Calculated properties

When dimolybdenum carbide (Mo2C) in Pbcn (ζ-Fe2N-type structure, axes a < c < b, in tension along [010], other stresses relaxed) is calculated with RPBE (remark: not checked against measurements; the functionals may not fail in the same way; in r2SCAN an instability sets in before the peak), the critical engineering strain ε_c at peak tensile stress is 17.5 %.

When gallium antimonide (GaSb) in F-43m (in tension along [210], other stresses relaxed) is calculated with RPBE (remark: not checked against measurements), the critical engineering strain ε_c at peak tensile stress is 25 %.

When germanium telluride (GeTe) in R3m (polar rhombohedral structure, in tension along [10-11], other stresses relaxed) is calculated with DFT-r2SCAN (remark: not checked against measurements; the functionals may not fail in the same way), the critical engineering strain ε_c at peak tensile stress is 13.8 %.